Task: estimate the rev-vdW-DF2 result for the dissociation of adsorbed CH₂CHCH₂O into adsorbed CH₂CHCHO and H on Ru(0001) (remark: not checked against measurements).
Answer: reaction energy E_rxn, non-interacting separate adsorbates -0.42 eV

Q: What does ωB97M-V//ωB97X-D3(BJ) give for the gas-phase dissociation SiMe2(OtBu) → SiMe2 + OtBu (remark: not checked against measurements)?
A: The BDE(0 K) is 3.66 eV.

Q: What does r²SCAN-D4//ωB97X-D3(BJ) give for the gas-phase reaction HfI4 + Si(NH2)4 → Hf(NHSi(NH2)3)I3 + HI (second reactant: a molecular model of an amino group; surface modeled: silicon nitride) (remark: not checked against measurements; the pair has a much lower bound form, so the molecule may stay on the site instead; the new group bends back onto the metal, which a surface may not allow)?
A: The H(products) − H(reactants) at 298 K is -16.6 kJ/mol.

Q: What does harmonic transition-state theory on RPBE//rev-vdW-DF2 give for the reaction H2* + Cl* → HCl* + H* on Ir(111) precovered with 5.8 I per nm² (supercell area of 1.03 nm²)?
A: The common logarithm of the rate constant of the back reaction in s⁻¹ per site, at 300 °C and unit coverages is 4.4.

Q: What does RPBE give for a supported In_6 cluster on bare ZrN(100) (most favorable adsorption geometry found, cluster unreacted with the surface) (remark: the same calculation in r2SCAN+rVV10 missed its lab check)?
A: The energy per atom to break the cluster up completely into isolated adatoms on the surface is 0.35 eV, the energy released per atom on forming the adsorbed cluster from free gas-phase atoms (positive if exothermic) is 1.96 eV, the energy to split into supported clusters of 4 and 2 atoms is -0.01 eV and the energy to split into supported clusters of 3 and 3 atoms is 0.34 eV.

Q: What does r²SCAN+rVV10 give for P42/nmc tetragonal HfO₂, Mg on 3.12% of cation sites, compensating O vacancies on 1.56% of O sites (coherent with the (111) plane of the polar phase at +3% biaxial strain, in its own most stable orientation, one SQS supercell (Hf₃₁MgO₆₃)) (remark: the tetragonal cell is distorted, and is tetragonal only on average)?
A: The ECN(Mg) is 4.9, the average bond distance of Mg to its bonded neighbors is 2.078 Å, the ECN(Hf) is 6.3, the average bond distance of Hf to its bonded neighbors is 2.121 Å, the ECN(O) is 3.2 and the average bond distance of O to its bonded neighbors is 2.122 Å.

Task: estimate the r²SCAN ΔSCF on r²SCAN+rVV10 geometries result for a surface O atom (bonded to H and 3 Mg, and to Mg of the adsorbate; donating an H bond to O; 0.3 Å above the adsorbate-free surface's top heavy atom) beside the adsorbed product of the step O-H* + O-Mg(C5H5)* → (O)2Mg* + CpH (earlier: MgCp2 binds at O-H and loses Cp as CpH) on hydroxylated MgO(111), with 13.1 bridging OH per nm² (coverage 1.09 per nm²) (remark: its lab check passed, but had no case like this; the product may have lower forms).
Answer: O 1s core ionization energy (relative to the vacuum level of the surface with no adsorbate, calibrated using one experimental peak) 534.92 eV, O 1s chemical shift referenced to the substrate's own O 1s line 2.69 eV, initial-state contribution to the substrate-referenced oxygen 1s binding-energy shift 2.08 eV and O 1s core-level shift from the substrate line (final-state part only) 0.61 eV

Task: estimate the r²SCAN + Landauer transport result for Al-site Ni in the asymmetrical (1 4̄ 1)/(1̄1 4̄ 5) GB (Σ27, 35.4°) of NiAl with the CsCl structure (lowest-energy of the configurations sampled, 3.83 antisite atoms nm⁻²) (remark: this method missed its lab check on pure metals' clean boundaries; includes any change in the boundary's own structure).
Answer: increase in resistance-area product over the clean boundary 0.143 fΩ m²

Q: What does r²SCAN+rVV10 give for Ru(EtCp)2 adsorbed on amorphous Si3N4 with 4.3 NH2 and 4.3 NH per nm² (coverage 0.86 per nm², intact) (remark: one small patch, and a learned potential made the glass; the surface is metastable, as it has a lower form)?
A: The minimum non-bonding H···H separation, adsorbate to surface is 2.03 Å and the largest Ru-C bond length change, adsorbed minus free molecule is 0.020 Å.

Task: estimate the CCSD(T)//ωB97X-D3(BJ) result for the gas-phase dissociative ionization e⁻ + NHMe → NMe + H⁺ + 2 e⁻ (parent molecule: methylaminyl radical) (remark: not checked against measurements).
Answer: thermochemical onset at 0 K 17.18 eV

Q: What does ωB97M-V//ωB97X-D3(BJ) give for the gas-phase dissociation YCp⁻ → Y + Cp⁻ (remark: not checked against measurements; an atom's spin-orbit lowering may be too small)?
A: The dissociation energy at 0 K is 2.59 eV.

Q: What does HSE06 on r²SCAN geometries give for a Ga atom (bonded to 4 O; 3.25 Å from the defect) at an O vacancy holding one H (charge -1; as H on metal; the missing O was bonded to 2 In and 1 Ga; nearest metals Ga at 1.7 Å, In at 1.9 Å, Ga at 3.3 Å, Zn at 3.6 Å and In at 3.7 Å) in underdense amorphous InGaZnO₄ of density 4.75 g/cm³ (remark: such values missed their lab check; a learned potential made the glass; it may ionize in a larger cell; metals trap two of the electrons, and in HSE06 such forms are almost never as stable as charge +1; the sign means little, as η is near 1)?
A: The C_Q (e²qQ/h) of ⁷¹Ga is 12.7 MHz.